DFT results

amorphous TiO2 with 4.1 OH/nm², bis(ethylcyclopentadienyl)ruthenium adsorbed on a full inhibitor layer of (dimethylamino)trimethylsilane (bound by SiMe3(NMe2) + H* → SiC3H9* + C2H7N; 3.4 per nm²), 1.46 nm² slab cell, gas phase at 10 Pa / transition-state theory on r²SCAN+rVV10 (remark: not checked against measurements; one patch of a glass that a learned potential made; with estimated vibrations) / log10(equilibrium coverage) of the molecularly adsorbed species at 250 °C, as a fraction of sites and with reactions neglected: -8.1
pristine RuAl (110) facet, surface Al atom (bonded to 6 Ru and 3 Al, and to 2 Si of the adsorbate; level with the adsorbate-free surface's top heavy atom) beside reacted trisilylamine (split into H4NSi3 (on Al and Ru) and 5 × H (on Ru)), adsorbate coverage of 1.00 per nm² / r²SCAN+rVV10 (remark: other products may be lower) / minimum Al–Ru bond length: 2.47 angstrom / maximum Al–Ru bond length: 2.66 angstrom / shortest Al–Al bond length: 2.83 angstrom / Al-Al bond length (max): 2.93 angstrom / shortest Al–Si bond length to the adsorbate: 2.55 angstrom / maximum bond length r_max(Al–Si_ads): 2.68 angstrom
amorphous In2O3 (a-In2O3), In atom (bonded to 6 O at 2.10 to 2.31 Å), quenched sample no. 4, free of defects / HSE06 on r²SCAN geometries (remark: such values missed their lab check, which had only other elements; a learned potential made the glass) / ¹¹⁵In quadrupolar coupling constant C_Q: 174 MHz
4H-SiC in P63mc, Li on Si's site, 4H polytype, quasi-cubic (k) Si site, neutral, 3 unpaired electrons, averaged over directions / PBEsol (partly with r²SCAN force constants) + T-matrix and Boltzmann transport (remark: the same calculation in r2SCAN missed its lab check; leaves out scattering by the defect's spin or reorientation; the change in the bonds probably reaches beyond the atoms calculated; from a small supercell, whose images affect the defect strongly) / phononic thermal conductivity at 300 K with 1 × 10¹⁷ defects per cubic centimeter: 424 W/m-K / lattice thermal conductivity (LTC) with 1 × 10^18 defects/cm^3 at T = 300 K: 414 W/m-K / lattice thermal conductivity κ_l (300 K, 1e19 defects/cm³): 345 W/m-K / 300 K lattice thermal conductivity at a defect density of 1E20 cm-3: 178 W/m-K
reaction CH* → C* + H* on Al/Sc-terminated Al3Sc(111) precovered with 13.8 Al per nm², cell cross-section 1.16 nm^2 / harmonic transition-state theory on r²SCAN+rVV10//rev-vdW-DF2 (remark: the same calculation in rev-vdW-DF2 missed its lab check on clean surfaces' barriers) / lg(k_fwd/s⁻¹) at 200 °C: -2.5 / lg(k_fwd/s⁻¹) at 300 °C: 0.3 / lg(k_fwd/s⁻¹) at 400 °C: 2.2 / base-10 logarithm of the per-site reverse rate constant in s⁻¹ at 300 °C and unit coverages: 6.0
an isolated pair of neutral Ni and Bi atoms, lowest electronic state found, relative to the separate atoms / scalar-relativistic MP2 (remark: not checked against measurements) / interatomic potential energy U(r) at r = 0.8 Å: 504.5 eV / interatomic potential energy U(r) at r = 0.9 Å: 311.9 eV
clean Mo(110), reaction [C2H5O]* + Mo(cht)(CO)3 → [C2H5O]Mo(cht)(CO)2* + CO (Mo(cht)(CO)3 = tricarbonyl(cycloheptatriene)molybdenum) at a full inhibitor layer of ethanol (bound by EtOH → C2H5O* + ½ H2; 5.9 per nm²), less one molecule per cell,, 1.54 nm² slab cell, gas phase at 10 Pa / transition-state theory on r²SCAN+rVV10 (remark: not checked against measurements; from a constrained structure, not a true saddle; the reference layer relaxed to a lower form; the separated products may be too high; the top may be a constrained point on the way into the layer; with estimated vibrations) / log10 of the site-normalised net rate (s⁻¹) at 150 °C, parallel reactions not considered: -11.7 / log10 of the site-normalised net rate (s⁻¹) at 250 °C, parallel reactions not considered: -10.2 / log10 of the site-normalised net rate (s⁻¹) at 350 °C, parallel reactions not considered: -9.2
[Zn(C4H5O6)(H2O)4]⁺ in aqueous solution, octahedral, singlet, ligand bound by 1 alcohol OH and 1 carboxyl O, protonated at alcohol O, carboxyl O and coordinated alcohol O; ligand, in any protonation state: L-tartrate / B3LYP-D4/C-PCM with no outer waters / O–H bond length for the most positively charged H: 0.971 angstrom / ZPE: 530.7 kJ mol⁻¹ / coordination number of Zn: 6
Al5Mo in R-3c, #167, carbon interstitial / r2SCAN meta-GGA / relaxation volume in a 192-site supercell: 11.5 Å^3 / shortest defect–Al distance: 1.90 angstrom
gaseous SiCl4, 10 Pa in 100 Pa N2 / unimolecular rate theory on ωB97M-V//PBE0-D3(BJ) (remark: this method missed its lab check on main-group rates) / upper-limit log10 k_tot (k_tot in s⁻¹), single-step unimolecular dissociation, all channels, 100 °C: -47.1 / upper-limit log10 k_tot (k_tot in s⁻¹), single-step unimolecular dissociation, all channels, 200 °C: -33.7 / upper-limit log10 k_tot (k_tot in s⁻¹), single-step unimolecular dissociation, all channels, 300 °C: -25.2 / upper-limit log10 k_tot (k_tot in s⁻¹), single-step unimolecular dissociation, all channels, 400 °C: -19.3
h-BN-like Al0.67Sc0.33N with 8.33% B substitution on the cation sublattice, layers constrained to be planar, lattice-matched in plane to wurtzite (0001), biaxially strained by -1%, one SQS supercell (Al28Sc16B4N48) / r2SCAN meta-GGA (remark: not checked against measurements) / cell length a: 3.215 angstrom / lattice parameter c: 4.702 angstrom
α-quartz silicon(IV) oxide, substitutional arsenic impurity at the oxygen site, net magnetization 1 μB (q = +2), 0 μB (q = +1), metastable geometry for q = +2 / r2SCAN meta-GGA (remark: the spin is unsure; a lower state was found; this method missed its lab check) / (2+/1+) level relative to the valence band maximum: 0.18 eV / (2+/1+) level's depth below the conduction band minimum: 6.43 eV
RbAu4In6 in P-6m2, #187, r2SCAN lattice parameters and atomic positions / r²SCAN + Boltzmann transport with a constant relaxation time (remark: this method missed its lab check on Hall coefficients for a constant mean free path) / ordinary Hall effect (OHE) coefficient in a weak a-axis magnetic field at 295 K (negative for electrons): 1.36 ×10⁻¹⁰ m³/C / low-field ordinary R_H (295 K, H ∥ c): 6.20 ×10⁻¹⁰ m³/C / ordinary Hall coefficient R_0 in the weak-field limit at 295 K, averaged over directions (negative for electron-like carriers): 2.98 ×10⁻¹⁰ m³/C
the reactant complex of the gas-phase reaction Ru(cymene) + Si(OH)(NH2)3 → RuH(OSi(NH2)3)(cymene), triplet; second reactant: a molecular model of a silanol on nitride; surface modeled: silicon nitride; cymene: p-cymene / ωB97X-D3(BJ) (ωB97X-V for some structures) / entropy minus the summed entropies of the isolated reactants, all at 1 bar and 298 K: -194.2 J/(mol K)
InSb in F-43m, As on Sb's site at the intrinsic stacking fault on (111), charge 0 / r²SCAN (VASP) / Q_Bader(As), site nearest the fault plane: -0.7 e / d_min(As–In) at the site closest to the fault plane: 2.703 angstrom / off-center displacement of As at the site closest to the fault plane: 0.01 angstrom / net atomic charge of As from Bader analysis, far from the fault: -0.7 e / shortest As–In bond length far from the fault: 2.701 angstrom / off-center displacement of As far from the fault: 0.00 angstrom
third transition state in the aqueous cleavage of the Si-O bond of Si(OH)3-OHf(OH)3 (a cluster model of a silicate of Hf) by HF, 3 further explicit waters, etchant at 1 mol/L, associative path; at this point: Si-O breaks / ωB97M-V/SMD//B3LYP-D4 / Si-O Wiberg bond order (bond to the leaving group): 0.12 / IAO net charge q(Si) of the central atom: 1.97 e / leaving O atom charge (IAO): -0.87 e
gaseous Hf(NMe2)3, name: tris(dimethylamido)hafnium / ωB97M-V without VV10//ωB97X-D3(BJ) / molecular dipole moment: 0.72 D
hydrogenated amorphous silicon carbonitride (SiCN:H) with 21% H (modelled as Si46N32C26H28), reaction Si-N + NH3 → Si-NH2 + H-N of one molecule with one Si-N bond, at one 1.73 Å bond picked as typical, with the attacked Si bonded to 1 H, 2 N and 1 C, and the leaving N to 3 Si at angles of 123° and 126° to the bond / r²SCAN+rVV10 (remark: this method missed its lab check on reaction energies; the glass is a bond-switching model; other bonds change too; this glass's gap and easiest reactions may be those of defects; the attacked bond doesn't fully break) / ΔE_rxn (vs. free molecule + empty glass, negative = favourable): 1.64 eV
TiN (100) surface, bare before adsorption, with 5.6 × 10¹⁴ F atoms/cm² adsorbed, reaction HF(g) → F(surface) + 1/2 H2(g), 0.71 nm^2 surface supercell / r²SCAN+rVV10 (remark: not checked against measurements) / mean reaction energy between zero coverage and this coverage: -1.72 eV
Mg_Ti–V_O defect complex at the 180° (100) domain wall in tetragonal PbTiO3, with a and b clamped to SrTiO3, charge 0, defect at (0.5, 0.5, 0.5) and (0.5, 0.5, 0) of the non-polar parent's cell, one defect per 65 Å² of wall / PBEsol on r²SCAN+rVV10 geometries (remark: not checked against measurements; the defect partly reverses its neighbours) / E_b to the domain wall (positive if attractive): 0.070 eV / magnitude of the energy change of the defect from one domain to the other: 0.202 eV
isolated neutral Na–Ir atom pair, lowest state identified, spin-unrestricted SCF / scalar-relativistic r²SCAN / spin-squared expectation value ⟨S²⟩ at 2 Å: 2.02 / spin-squared expectation value ⟨S²⟩ at 2.2 Å: 2.02
B-diniobium pentoxide in C2/c, #15, ruthenium interstitial / r2SCAN meta-GGA / nearest-neighbour Ru–O distance, charge state +6: 1.80 angstrom / nearest-neighbour Ru–O distance, charge state +5: 1.89 angstrom / nearest-neighbour Ru–O distance, charge state +4: 1.92 angstrom / nearest-neighbour Ru–O distance, charge state +3: 1.96 angstrom / nearest-neighbour Ru–O distance, charge state +2: 2.02 angstrom
reduced-density amorphous InGaZnO4 (ρ = 5.53 g cm⁻³), O vacancy (charge +1; the missing O was bonded to 2 In and 1 Zn; nearest metals In at 2.1 Å, In at 2.1 Å, Zn at 2.7 Å, Zn at 3.6 Å and Zn at 3.7 Å) / r2SCAN meta-GGA (remark: not checked against measurements; a learned potential made the glass; it may ionize in a larger cell; this form is never the stable one in HSE06) / standard deviation of the full EPR spectrum due to In, Ga and H hyperfine splittings: 301.3 mT / square root of the second central moment of the full EPR spectrum due to In, Ga and H hyperfine interactions without the nucleus contributing most: 160.0 mT / spin-density participation ratio normalised to a cell of about 170 atoms: 0.066
polar Pca2₁ phase of ZrO2 with 6.25 cat.% Sc and compensating vacancies on 1.56% of O sites, Zr30Sc2O63 SQS (one configuration), (111) film, in-plane strain +3% biaxial, single domain, long axis labelled 1, polarization axis labelled 3 with its sense taken from the fluorite parent / r2SCAN meta-GGA (remark: not checked against measurements; the polar phase is strongly distorted) / piezoelectric strain coefficient d33,f of a clamped thin film, normal to the film plane: 11.37 pm/V
isolated neutral Ti–Pt atom pair, most stable electronic state found / scalar-relativistic r²SCAN / E(next) − E(lowest) for the electron configurations found at R = 1.1 Å: 0.65 eV / E(next) − E(lowest) for the electron configurations found at R = 1.2 Å: 0.11 eV / E(next) − E(lowest) for the electron configurations found at R = 1.3 Å: 0.01 eV / E(next) − E(lowest) for the electron configurations found at R = 1.4 Å: 0.22 eV / E(next) − E(lowest) for the electron configurations found at R = 1.5 Å: 0.73 eV / E(next) − E(lowest) for the electron configurations found at R = 1.8 Å: 0.30 eV
W(110), with half a layer of O in threefold hollows (2×1), recoil ejection of O from the surface, primary knock-on atom O in the topmost position, 3 O–W bonds to the slab, directed along the normal toward vacuum, 1.13 nm² cell, 0 K / RPBE on r²SCAN geometries (remark: the same calculation in r2SCAN missed its lab check on differences between elements' cohesive energies) / unrelaxed removal energy of neutral O (all atoms fixed): 6.83 eV
the reaction CCH2CH2CHCCH2CHC* + O* → CCH2CH2CCCH2CHC* + OH* on Ir(211) / optB88-vdW//rev-vdW-DF2 (remark: the same calculation in rev-vdW-DF2 missed its lab check) / reaction barrier referenced to the separately adsorbed reactants: 1.42 eV
lone tungsten adatom on suspended monolayer 1H-MoSe2 with a molybdenum monovacancy, adsorption minimum, periodically repeated 80-atom sheet / r²SCAN+rVV10 / highest occupied level relative to vacuum on the atom side: -5.57 eV / bottom empty electronic level, measured from the vacuum level on the side where the atom sits: -4.01 eV
slab model of the tetragonal Hf0.5Zr0.5O2 (110) surface (P42/nmc, free-standing, 5 cation layers), indices based on a 3.6 × 3.6 × 5.2 Å unit cell, layered Hf/Zr ordering, bare surfaces / one-shot HSE06 on r²SCAN+rVV10 orbitals and geometries (remark: not checked against measurements; the film left that phase as it relaxed, and what it became depends on the search; the k-mesh can miss a band edge) / depth of the valence band maximum below the higher of the two surface vacuum levels: 8.23 eV / ionization energy of the surface with the lower vacuum level: 8.15 eV / depth of the conduction band minimum below the higher of the two surface vacuum levels: 2.96 eV / E_vac − E_CBM on the side where the vacuum level is lower: 2.89 eV / theoretical E_gap (counting any surface states): 5.26 eV
gas-phase ion-pair formation e⁻ + Zn(OiPr) → Zn⁺ + OiPr⁻ + e⁻ / PBE0-D3(BJ)//ωB97X-D3(BJ) (remark: not checked against measurements) / thermochemical threshold E_th(0 K): 8.88 eV
amorphous oxide with a metal composition of In:Ga:Zn = 1:1:2, O atom (bonded to 2 In and 1 Ga at 1.82 to 2.09 Å), quenched sample no. 5, free of defects / LAK on r²SCAN geometries (remark: such values missed their lab check; a learned potential made the glass) / ¹⁷O QCC (C_Q): 5.01 MHz
thermal CoSi ALD with the precursor [Co(acac)3] pulsed before the co-reactant SiH3CH3 on the mixed Co–Si termination of CoSi(100), doses: 10 Pa for 2 s then 100 Pa for 10 s, with 5 s purges, acac: acetylacetonate / a mean-field microkinetic model on r²SCAN+rVV10//rev-vdW-DF2 (worse than guessing on published processes) (remark: this model missed its lab check; the model has no sink for the precursor's carbon, so any that stays limits growth; the slab's lower magnetic state isn't used; no growth of CoSi, with solid SiO2 favoured; that may be false, as this functional puts deposition too far uphill) / net Co atom uptake per ALD cycle at 100 °C: 0.00 atoms/nm² / net Si atom uptake per ALD cycle at 100 °C: 0.00 atoms/nm² / net Co atom uptake per ALD cycle at 200 °C: 0.00 atoms/nm² / net Si atom uptake per ALD cycle at 200 °C: 0.00 atoms/nm² / net Co atom uptake per ALD cycle at 300 °C: 0.00 atoms/nm² / net Si atom uptake per ALD cycle at 300 °C: 0.00 atoms/nm²